Calculated properties

[DFT-PBEsol] wurtzite AlN with Y on 25% of the cation sites, stress-free, one quasi-random Al36Y12N48 cell (remark: the same calculation in r2SCAN+rVV10 missed its lab check): ε∞ perpendicular to c = 5.42, out-of-plane optical dielectric constant (parallel to c) = 5.54
[DFT-PBEsol] wurtzite AlN with Sc on 37.5% of the cation sites, stress-free, one quasi-random Al30Sc18N48 cell (remark: the same calculation in r2SCAN+rVV10 missed its lab check): ε∞ perpendicular to c = 5.49, out-of-plane optical dielectric constant (parallel to c) = 5.83